GdH3 (Fm-3m): calculated and measured properties

### Bulk modulus
| source | value | notes |
|---|---|---|
| DFT (r2SCAN) | 96 GPa | calculated |
| experiment | 78 GPa | fcc metal sublattice, high-pressure phase, extrapolated to zero pressure, pressure derivative fixed at 4, equation of state fit |